DFT results

cubic C4H12Br4FeP (F-43m), at 0.5 GPa by rVV10 → magnetic moment per atom 0.2 μ_B/atom
trigonal Cs2LiTiCl6 (P-3m1) by DFT (r2SCAN) → magnetic moment per atom 0.1 μ_B/atom
Cd3Y4Fe2 (P2/m), spins alternating (010) planes by hybrid DFT (HSE06) → magnetic moment per atom 0.0 μ_B/atom
tetragonal FeCo8 (I4/mmm), uniaxial strain ε = +1.6% along [100] by DFT (PBEsol) → magnetic moment per atom 1.7 μ_B/atom
rhombohedral Fe3NiSi4 (R3), at 7.5 GPa by AM05 → magnetic moment per atom 0.2 μ_B/atom
triclinic Sr3LaTa2Fe2O12 (P1), FM state by DFT (r2SCAN) → magnetic moment per atom 0.5 μ_B/atom
tetragonal Cd4MnPd5 (P4/mmm), spins antiparallel between neighbouring (100) planes by hybrid DFT (HSE06) → magnetic moment per atom 0.0 μ_B/atom
monoclinic K4NiO4 (C2/m), spins antiparallel between neighbouring (010) planes by hybrid DFT (HSE06) → magnetic moment per atom 0.0 μ_B/atom
MnPd (P4/mmm), -0.75% uniaxial strain along [001] by DFT (LDA) → magnetic moment per atom 0.0 μ_B/atom
rhombohedral Ir3Ni (R-3m) by DFT (r2SCAN) → magnetic moment per atom 0.2 μ_B/atom
rhombohedral HfTi2Cr2N5 (R3m), +0.8% biaxial strain parallel to (0001) by DFT (LDA) → magnetic moment per atom 0.5 μ_B/atom
cubic ZrRuMnAl (F-43m), +1.6% [001] uniaxial strain, lateral dimensions fixed by DFT (PBEsol) → magnetic moment per atom 0.5 μ_B/atom
tetragonal Co2B (I4/mcm), +1.2% biaxial strain parallel to (001) by DFT (PBEsol) → magnetic moment per atom 0.6 μ_B/atom [expt.: unstrained Co2B (I4/mcm): saturation moment per atom 0.507 μB (printed per 3d atom)]
tetragonal MgMnCu4Cd2 (P4/mmm) by SCAN → magnetic moment per atom 0.0 μ_B/atom
monoclinic Fe2Co7Ni3 (Cm) by DFT (r2SCAN) → magnetic moment per atom 1.7 μ_B/atom
tetragonal Ni5Co2Sn (I4/mmm) by DFT (r2SCAN) → magnetic moment per atom 0.8 μ_B/atom